DFT results

Within transition-state theory on PBEsol with r2SCAN+rVV10's prefactor, a single copper adatom on Ta(110) whose surface layer is a quarter Ag (remark: not checked against measurements; the added element's arrangement is assumed) is found to have a rate per path of hopping in the easiest direction (25 °C) of 150 s⁻¹, a rate per path of hopping in the easiest direction (100 °C) of 16000 s⁻¹, a rate per path of hopping in the easiest direction (250 °C) of 3.3e+06 s⁻¹ and a rate per path of hopping in the easiest direction (400 °C) of 6.3e+07 s⁻¹.
N in an interstitial position (Nᵢ) in InGaZnO₄ (IGZO) (P2/m) (cation-ordered structure, total magnetic moment 0 μB for q = +5 and 1 μB for q = +4) was studied in HISS (remark: one charge is never the lowest (negative U); an unsure charge correction; such values missed their lab check), where its relaxation energy (charge +5, from the geometry of charge +4) equals 1.96 eV, its Huang Rhys factor (charge +5, from the geometry of charge +4) equals 57, its effective phonon energy (charge +5, along the +5/+4 configuration coordinate) equals 32 meV, its relaxation energy (charge +4, from the geometry of charge +5) equals 1.66 eV, its Huang Rhys factor (charge +4, from the geometry of charge +5) equals 47 and its effective phonon energy (charge +4, along the +5/+4 configuration coordinate) equals 33 meV.
Within PBE0-D3(BJ)/SMD//B3LYP-D4, the breaking of the silicon–silicon bond in Si(GeH₃)(SiH₃)(OH)-SiH₃ (a molecular model of SiGe) by the OH⁻ ion in water (1 M etchant, 3 more waters treated explicitly, associative channel) (remark: this method missed its lab check; the change with temperature is unreliable) is found to have a log10 of the Eyring rate per bond in s⁻¹ (80 °C, 1 mol/L of etchant) of 3.4.
The reaction HF(g) → HF(surface, split or whole) on hydroxylated monoclinic HfO2(-111), with 2.3 terminal OH and 2.3 bridging OH per nm², after adsorbing 6.1 HF per nm² (1.31 nm² cell) was studied in HSE06//r2SCAN+rVV10 (remark: not checked against measurements; a rebuilt layer, which a real surface needn't reach), where its mean reaction energy (from zero up to this coverage) equals -1.41 eV and its mean reaction energy (from 4.6 per nm² up to this coverage) equals -1.00 eV.
Within RPBE//rev-vdW-DF2, the loss of one H atom from adsorbed CH₃CH₂CH to the Co(0001) surface, leaving CH₃CH₂C* and H* is found to have an activation barrier from the adsorbed reactant of 0.13 eV.
A pair made of Cl in an interstitial position and a lattice vacancy (Clᵢ–V_{Si}) in c-silicon (N↑ − N↓ equivalent to 1 μB at q = +2 and 0 μB at q = +1) was studied in HISS (remark: may be a broken-symmetry spin state; such values missed their lab check), where its emission width at 0 K (electron capture at charge +2) equals 0.09 eV and its emission width at 0 K (hole capture at charge +1) equals 0.07 eV.
The initial uptake of trimethylaluminium with no inhibitor on bare Cu(111) versus amorphous SiO2 with 4.1 OH per nm² (precursor at 10 Pa) was studied in transition-state theory on rev-vdW-DF2//r2SCAN+rVV10 (no better than guessing on published processes) (remark: this method missed its lab check on sticking probabilities; first steps on ideal surfaces, not a film's selectivity; one patch of a glass that a learned potential made; the limits are for a further step that takes 1 s or no time; the slab has a lower form; this approach missed its lab check on selectivity; uptake on Cu(111) may be too high), where its lower limit of log10 of the uptake rate on Cu(111) over that on SiO2 (150 °C) equals -7.6, its lower limit of log10 of the uptake rate on Cu(111) over that on SiO2 (250 °C) equals -7.1, its lower limit of log10 of the uptake rate on Cu(111) over that on SiO2 (350 °C) equals -6.6, its upper limit of log10 of the uptake rate on Cu(111) over that on SiO2 (150 °C) equals 0.0, its upper limit of log10 of the uptake rate on Cu(111) over that on SiO2 (250 °C) equals -0.1 and its upper limit of log10 of the uptake rate on Cu(111) over that on SiO2 (350 °C) equals -0.5.
Within r2SCAN + a Boltzmann size-effect model, V3B4 (Immm) ((011) top surface, current in that plane and perpendicular to [100], single crystal with fully diffuse surfaces) (remark: not checked against measurements; its bulk resistivity comes from a calculation that missed its lab check) is found to have a thin-film resistivity at 295 K (5 nm thick) of 19.9 μΩ cm, a thin-film resistivity at 295 K (10 nm thick) of 15.3 μΩ cm and a thin-film resistivity at 295 K (20 nm thick) of 12.8 μΩ cm.
MoCl5 adsorbed on a full inhibitor layer of acetylacetone (enol) (bound by Hacac + NH2* → C5H7O2* + NH3; 3.4 per nm²) on amorphous Si₃N₄ with 4.3×10¹⁴ cm⁻² NH₂ and 4.3×10¹⁴ cm⁻² NH (1.16 nm² supercell) was studied in transition-state theory on rev-vdW-DF2//r2SCAN+rVV10 (remark: not checked against measurements; one patch of a glass that a learned potential made; the slab has a lower form; with estimated vibrations), where its Arrhenius activation energy of molecular desorption (400 °C) equals 1.30 eV, its log10 of the rate constant of molecular desorption in s⁻¹ (250 °C) equals 6.6, its log10 of the rate constant of molecular desorption in s⁻¹ (400 °C) equals 9.4 and its log10 of the rate constant of molecular desorption in s⁻¹ (550 °C) equals 11.1.
the CsCl-type RuSi(110) slab with one Cl-for-Si substitution 2.1 Å below its Ru/Si-terminated surface was studied in rev-vdW-DF2 (remark: this method missed its lab check on pure metals), where its substitution energy (Cl taken from gaseous HCl minus ½ H2, Si returned to solid Si) equals 4.27 eV and its segregation energy (from the like site 4.2 Å deep, negative if this site is favored) equals -0.38 eV.
Dimethylbis(methylcyclopentadienyl)hafnium adsorbed on a full inhibitor layer of (dimethylamino)trimethylsilane (bound by SiMe3(NMe2) + H* → SiC3H9* + C2H7N; 2.8 per nm²), less one molecule per cell, on a-SiO₂ slab with 4.1 surface OH per nm² (1.45 nm² supercell) was studied in optB88-vdW//r2SCAN+rVV10 (remark: not checked against measurements; one patch of a glass that a learned potential made; the slab has a lower form), where its molecular adsorption energy (negative if bound) equals -1.13 eV.
Within transition-state theory on rev-vdW-DF2//r2SCAN+rVV10, the reaction [C2H3O2]* + AlMe2(OiPr) → Me* + [C2H3O2]AlMe(OiPr)* (AlMe2(OiPr) = isopropoxodimethylaluminium) at a full inhibitor layer of acetic acid (bound by AcOH → C2H3O2* + ½ H2; 6.7 per nm²) on pristine Cu(111) (1.48 nm² periodic slab, gas held at 10 Pa) (remark: not checked against measurements; from a constrained structure, not a true saddle; with estimated vibrations) is found to have a Arrhenius activation energy of the reaction from the adsorbed state (250 °C) of 0.69 eV, a log10 of the rate constant of the reaction from the adsorbed state in s⁻¹ (250 °C) of 6.4 and a log10 of the reaction probability per collision (250 °C) of -8.4.
(2,4-dimethylpentadienyl)(ethylcyclopentadienyl)ruthenium adsorbed on a full inhibitor layer of acetic acid (bound by AcOH → C2H3O2* + ½ H2; 7.6 per nm²), less one molecule per cell, on bare Ru(0001) (1.57 nm² cell) was studied in r2SCAN+rVV10 (remark: not checked against measurements), where its molecular adsorption energy (negative if bound) equals -0.58 eV.
Within PBEsol ΔSCF on r2SCAN+rVV10 geometries, a Hf atom (in C6H18HfN3; bonded to 3 N, and to 3 Ir of the surface) of the adsorbed product of the step Hf(NMe2)4 → Hf(NMe2)3* + NMe2* on bare Ir(111) surface (at a coverage of 0.98/nm²) (remark: its lab check passed, but had no case like this; its calibration, in a metal, may not carry over; the product may have lower forms; less sure for a transition metal in a compound) is found to have a core-level Hf 4f7/2 binding energy (from the Fermi level, calibrated to one measured line) of 14.83 eV.
the reaction [Cu(C₆H₄O₂)(H₂O)₂](aq) ⇌ [Cu(C₆H₄O₂)(OH)(H₂O)]⁻(aq) + H⁺(aq) (ligand, in any protonation state: catecholate) was studied in PBE0-D3(BJ)/SMD//B3LYP-D4 with 12 explicit outer waters (remark: the same calculation in ωB97M-V/SMD missed its lab check; the method's mean absolute error on like measurements is 2.2 log units; a ligand is largely a radical, so the oxidation state is only formal), where its pKa at 25 °C equals 1.9.
the gas-phase dissociative ionization e⁻ + Ga(vinyl) → Ga⁺ + C2H3 + 2 e⁻ was studied in B2GP-PLYP-D3(BJ)//ωB97X-D3(BJ) (remark: not checked against measurements), where its thermochemical threshold energy at 0 K equals 9.02 eV.
Within RPBE on rescaled rev-vdW-DF2 geometries, substitutional W at a site 5.2 Å below the Mo(111) surface (remark: the same calculation in rev-vdW-DF2 missed its lab check on pure metals) is found to have a substitution energy (W taken from solid W, Mo returned to solid Mo) of 0.02 eV.
Within ωB97M-V/SMD//B3LYP-D4 with 12 explicit outer waters, aqueous [Bi(SO4)(H2O)6]⁺ (capped trigonal prismatic, singlet, ligand bound by 1 sulfuryl O; ligand, in any protonation state: sulfate) is found to have a total intrinsic atomic orbital charge on the outer waters of 0.36 e.
Within optB88-vdW//rev-vdW-DF2, the elementary step Rh(CH₂CHCH₂)₃* → Rh(CH₂CHCH₂)₂* + CH₂CHCH₂* over Rh(111) in the presence of 3.8 preadsorbed NH species per nm² (surface cell area 1.57 nm²) (remark: the same calculation in rev-vdW-DF2 missed its lab check on clean surfaces' barriers; the clean surface was searched harder than the layer; only an estimate, as no saddle converged; it binds differently on the clean surface; the clean surface's value is doubtful) is found to have an energy of the transition state less that on the clean surface, both relative to the gas of 0.28 eV.
Within HSE06 (partly with r2SCAN force constants) + T-matrix and Boltzmann transport, F substituting for O (FO) in zincite (zinc oxide) (charge state +1, free-carrier scattering neglected, defect concentration 1 × 10²⁰ cm⁻³, directionally averaged) (remark: the same calculation in r2SCAN missed its lab check on dopants that give free carriers; the defect's scattering is probably a little low) is found to have a lattice thermal conductivity at 300 K (with only the defect's force-constant change) of 44.9 W/(m K).
a vacuum-separated ZrO₂ (112) slab containing 8 cation planes and constructed from the tetragonal structure (space group P42/nmc) (orientation given for a 3.6 × 3.6 × 5.2 Å bulk cell, each surface carrying 1 adsorbed HF per 37 Å²) was studied in r2SCAN+rVV10 (remark: not checked against measurements; it may have no barrier to the lower form; sensitive to the arrangement of H; only metastable; the k-mesh can miss a band edge), where its electron affinity (from the bulk band edge, mean of both faces) equals 4.06 eV.
the gas-phase reaction GaH2(SH) → GaH + H2S was studied in PBE0-D3(BJ), where its magnitude of the transition state's imaginary frequency equals 998 cm-1, its Ga-H distance in the transition state (breaking bond) equals 1.617 Å, its Ga-S distance in the transition state (breaking bond) equals 2.565 Å and its S-H distance in the transition state (forming bond) equals 1.805 Å.
gaseous HfFCl (name: chlorofluorohafnium) was studied in ωB97X-D3(BJ), where its harmonic wavenumber (mode 1 of 3 in ascending order) equals 65 cm-1, its harmonic wavenumber (mode 2 of 3 in ascending order) equals 383 cm-1 and its harmonic wavenumber (mode 3 of 3 in ascending order) equals 646 cm-1.
A pair made of H in an interstitial position and H in an interstitial position (Hᵢ–Hᵢ) in cubic boron arsenide (charge 0, atom: B with 1 H at 1.18 Å and 3 As at 2.03 to 2.04 Å, 1.2 Å from the defect) was studied in PBEsol ΔSCF on r2SCAN geometries (remark: such values missed their lab check, which had only other elements), where its core-level B 1s binding-energy shift (relative to the perfect crystal) equals -0.91 eV.
intermetallic Ba₃Hg₁₀In (Immm) (r2SCAN-relaxed structure, a < b < c) was studied in HSE, where its product ρλ of resistivity and mean free path (constant mean free path, along a) equals 23.3 ×10⁻¹⁶ Ω m², its product ρλ of resistivity and mean free path (constant mean free path, along b) equals 35.5 ×10⁻¹⁶ Ω m², its product ρλ of resistivity and mean free path (constant mean free path, along c) equals 25.3 ×10⁻¹⁶ Ω m² and its product ρλ of resistivity and mean free path (constant mean free path, from the conductivity's mean over directions) equals 27.1 ×10⁻¹⁶ Ω m².
Within PBE0-D3(BJ)//ωB97X-D3(BJ), the electron-induced cleavage of a free MoO₂Cl₂(OH₂) molecule into neutral MoO₂Cl₂, the H₂O⁺ fragment ion and 2 outgoing electrons (remark: not checked against measurements) is found to have a thermochemical threshold energy at 0 K of 12.70 eV.
Within RPBE ΔSCF on r2SCAN+rVV10 geometries, a Cl atom (in Cl3Si; bonded to Si) of reacted SiCl4 (split into Cl3Si (on Si and Ti) and Cl (on Ti)) on clean C54-TiSi₂(001) (at a coverage of 0.64/nm²) (remark: not checked against measurements; the thin slab distorts; the surface is metastable, as it has a lower form; other products may be lower) is found to have a core-level Cl 2p3/2 binding-energy shift (relative to Cl bonded to Si in gaseous SiCl4, after adding the adsorbate-free surface's work function) of -2.99 eV.
Within r²SCAN, Ce-doped tetragonal Hf₀.₅Zr₀.₅O₂ (P42/nmc) with 6.25% of the cation sites substituted (epitaxially strained to the (111) plane of the polar phase at +1% biaxial strain, in its own lowest-energy orientation, single Hf₁₅Zr₁₅Ce₂O₆₄ SQS) (remark: the same calculation in r2SCAN+rVV10 missed its lab check; the tetragonal cell has distorted in this method) is found to have an energy relative to the polar Pca21 film of 38.7 meV per formula unit.
[Pb(C₂H₇NO)(H₂O)₄]²⁺ dissolved in water (distorted pentagonal pyramidal, singlet, ligand bound by 1 alcohol OH and 1 amine N, protonated at coordinated alcohol O; ligand, in any protonation state: ethanolamine) was studied in B3LYP-D4/C-PCM with no outer waters, where its O-H bond length of the most positive H equals 0.971 Å, its zero-point energy equals 511.4 kJ/mol and its coordination number of Pb equals 6.
An In atom (bonded to 6 O at 2.10 to 2.41 Å) in amorphous In-Ga-Zn-O (In:Ga:Zn = 10:1:1) (undefected host, quenched structure no. 3) was studied in r2SCAN with semicore states (remark: such values missed their lab check, which had only other elements; a learned potential made the glass), where its quadrupole coupling C_Q of ¹¹⁵In equals 254 MHz.
Within r2SCAN+rVV10, wurtzite Al0.67Sc0.33N with Ga on 8.33% of the cation sites ((0001) film at -2% biaxial strain, one quasi-random Al28Sc16Ga4N48 cell) is found to have a mean Bader charge of Al of 2.50 e, a mean Bader charge of Sc of 1.87 e, a mean Bader charge of Ga of 1.64 e and a mean Bader charge of N of -2.22 e.
an O vacancy near the interface of monoclinic ZrO2(001) on amorphous SiO2 (4.9 Å into the amorphous SiO2 from interface 1, at a site bonded to 2 Si) was studied in HSE (remark: one site in one model; a metastable level; this method missed its lab check), where its transition level above valence band of monoclinic ZrO2 (+2/+1) equals 2.01 eV, its transition level below conduction band of monoclinic ZrO2 (+2/+1) equals 3.20 eV, its transition level above valence band of amorphous SiO2 (+2/+1) equals 2.56 eV, its transition level below conduction band of amorphous SiO2 (+2/+1) equals 4.92 eV, its transition level above valence band of monoclinic ZrO2 (+1/0) equals 1.25 eV and its transition level below conduction band of monoclinic ZrO2 (+1/0) equals 3.96 eV.